Calculated properties

Calculations on ML NbOCl₂ (structure type: NbOI₂) (at +2% biaxial strain, in a form with the cell's two metals shifted opposite ways, on the polar form's lattice) with r2SCAN+rVV10 (remark: not checked against measurements) yield a total energy with respect to the polar structure of 14.18 meV per 8-atom cell.